a-SiCN:H (39 at.% H, Si$_{36}$N$_{22}$C$_{28}$H$_{54}$), reaction Si-C + HCl → Si-Cl + H-C of one molecule with one Si-C bond, for one 1.92 Å Si–C bond selected for low transition-state energy, attacked Si coordinated by 2 N and 2 C, leaving C by 1 H and 3 Si, at 93°, 102° and 146° to the breaking bond by transition-state theory on r2SCAN+rVV10 (remark: not checked against measurements; the glass is a bond-switching model; the highest of 2 saddles; rough, as the saddle's unstable mode wasn't resolved; no tunnelling or back reaction) => log10 of the prefactor in s⁻¹ (including the zero-point term, 900 °C) 11.1